Calculations on a substitutional yttrium impurity at the germanium site (YGe) in triclinic Ge₄SSe₃ (P1̄) (an ordered alloy, on the 2i site with 1 S + 2 Se neighbours at a mean 2.53 Å) with r2SCAN+rVV10 yield a shortest Y–S bond length, q = +1 of 2.77 Å and an off-centre displacement of the Y atom at charge +1 of 0.50 Å.